DFT results

Ag₂CdGeTe₄ [I-4, #82] | G0W0 from r2SCAN (with r2SCAN's spin-orbit coupling added) | calculated lowest direct energy gap at the G0W0 level including spin–orbit interaction 0.59 eV | calculated difference between the direct and fundamental band gaps (G0W0+SOC) 0.00 eV
Ba4TiO6 [R-3c] | G0W0 from r2SCAN (with r2SCAN's spin-orbit coupling added) | calculated lowest direct energy gap at the G0W0 level including spin–orbit interaction 4.44 eV | calculated difference between the direct and fundamental band gaps (G0W0+SOC) 0.00 eV
Zr3SnO8 [P1] | G0W0 from r2SCAN (with r2SCAN's spin-orbit coupling added) | calculated lowest direct energy gap at the G0W0 level including spin–orbit interaction 5.52 eV | calculated difference between the direct and fundamental band gaps (G0W0+SOC) 0.02 eV
RbNaTa₂O₆ [P4/mmm, #123] | G0W0 from r2SCAN (with r2SCAN's spin-orbit coupling added) | calculated lowest direct energy gap at the G0W0 level including spin–orbit interaction 4.10 eV | calculated difference between the direct and fundamental band gaps (G0W0+SOC) 0.31 eV
In₂AlP₃ [I-4m2, #119] | G0W0 from r2SCAN (with r2SCAN's spin-orbit coupling added) | calculated lowest direct energy gap at the G0W0 level including spin–orbit interaction 2.18 eV | calculated difference between the direct and fundamental band gaps (G0W0+SOC) 0.00 eV
SbS2 [P21] | G0W0 from r2SCAN (with r2SCAN's spin-orbit coupling added) | calculated lowest direct energy gap at the G0W0 level including spin–orbit interaction 1.94 eV | calculated difference between the direct and fundamental band gaps (G0W0+SOC) 0.04 eV
Zn₃Al₂Te₆ [C2, #5] | G0W0 from r2SCAN (with r2SCAN's spin-orbit coupling added) | calculated lowest direct energy gap at the G0W0 level including spin–orbit interaction 2.51 eV | calculated difference between the direct and fundamental band gaps (G0W0+SOC) 0.03 eV
β-lithium metatitanate | G0W0 from r2SCAN | calculated lowest direct energy gap at the G0W0 level including spin–orbit interaction 5.53 eV | calculated difference between the direct and fundamental band gaps (G0W0+SOC) 0.19 eV
BeSiP₂ [I-42d, #122] | G0W0 from r2SCAN | calculated lowest direct energy gap at the G0W0 level including spin–orbit interaction 2.11 eV | calculated difference between the direct and fundamental band gaps (G0W0+SOC) 0.00 eV
RbNbO(P₂O₇) [P2₁/c, #14] | G0W0 from r2SCAN (with r2SCAN's spin-orbit coupling added) | calculated lowest direct energy gap at the G0W0 level including spin–orbit interaction 6.52 eV | calculated difference between the direct and fundamental band gaps (G0W0+SOC) 0.00 eV
InGa2N3 [Cmc21] | G0W0 from r2SCAN (with r2SCAN's spin-orbit coupling added) | calculated lowest direct energy gap at the G0W0 level including spin–orbit interaction 2.28 eV | calculated difference between the direct and fundamental band gaps (G0W0+SOC) 0.00 eV
LaAgF₄ [P-6, #174] | G0W0 from r2SCAN (with r2SCAN's spin-orbit coupling added) | calculated lowest direct energy gap at the G0W0 level including spin–orbit interaction 6.15 eV | calculated difference between the direct and fundamental band gaps (G0W0+SOC) 0.05 eV
HgZnS2 [R3m] | G0W0 from r2SCAN (with r2SCAN's spin-orbit coupling added) | calculated lowest direct energy gap at the G0W0 level including spin–orbit interaction 1.48 eV | calculated difference between the direct and fundamental band gaps (G0W0+SOC) 0.00 eV
ZnGaPS [R3m, #160] | G0W0 from r2SCAN (with r2SCAN's spin-orbit coupling added) | calculated lowest direct energy gap at the G0W0 level including spin–orbit interaction 3.02 eV | calculated difference between the direct and fundamental band gaps (G0W0+SOC) 0.02 eV
Mg4HgS5 [C2/m] | G0W0 from r2SCAN (with r2SCAN's spin-orbit coupling added) | calculated lowest direct energy gap at the G0W0 level including spin–orbit interaction 4.16 eV | calculated difference between the direct and fundamental band gaps (G0W0+SOC) 0.63 eV
CaYO(BO3) [Pnma] | G0W0 from r2SCAN (with r2SCAN's spin-orbit coupling added) | calculated lowest direct energy gap at the G0W0 level including spin–orbit interaction 7.02 eV | calculated difference between the direct and fundamental band gaps (G0W0+SOC) 0.00 eV
Cd₅OS₄ [I-4m2, #119] | G0W0 from r2SCAN (with r2SCAN's spin-orbit coupling added) | calculated lowest direct energy gap at the G0W0 level including spin–orbit interaction 1.89 eV | calculated difference between the direct and fundamental band gaps (G0W0+SOC) 0.00 eV
In₂SiO₅ [C2/c, #15] | G0W0 from r2SCAN (with r2SCAN's spin-orbit coupling added) | calculated lowest direct energy gap at the G0W0 level including spin–orbit interaction 4.14 eV | calculated difference between the direct and fundamental band gaps (G0W0+SOC) 0.03 eV
CaScO(BO₃) [Pnma, #62] | G0W0 from r2SCAN | calculated lowest direct energy gap at the G0W0 level including spin–orbit interaction 7.44 eV | calculated difference between the direct and fundamental band gaps (G0W0+SOC) 0.00 eV
Mg₃ZnS₄ [P-43m, #215] | G0W0 from r2SCAN (with r2SCAN's spin-orbit coupling added) | calculated lowest direct energy gap at the G0W0 level including spin–orbit interaction 4.96 eV | calculated difference between the direct and fundamental band gaps (G0W0+SOC) 0.00 eV
InSbTe [Pnma, #62] | G0W0 from r2SCAN (with r2SCAN's spin-orbit coupling added) | calculated lowest direct energy gap at the G0W0 level including spin–orbit interaction 1.06 eV | calculated difference between the direct and fundamental band gaps (G0W0+SOC) 0.00 eV
Al₂BiAs [P-4m2, #115] | G0W0 from r2SCAN (with r2SCAN's spin-orbit coupling added) | calculated lowest direct energy gap at the G0W0 level including spin–orbit interaction 0.56 eV | calculated difference between the direct and fundamental band gaps (G0W0+SOC) 0.00 eV
barium divanadate (Ba₂V₂O₇) [P-1, #2] | G0W0 from r2SCAN (with r2SCAN's spin-orbit coupling added) | calculated lowest direct energy gap at the G0W0 level including spin–orbit interaction 6.09 eV | calculated difference between the direct and fundamental band gaps (G0W0+SOC) 0.03 eV
PbReO₄Cl [Pmn2₁, #31] | G0W0 from r2SCAN (with r2SCAN's spin-orbit coupling added) | calculated lowest direct energy gap at the G0W0 level including spin–orbit interaction 5.44 eV | calculated difference between the direct and fundamental band gaps (G0W0+SOC) 0.09 eV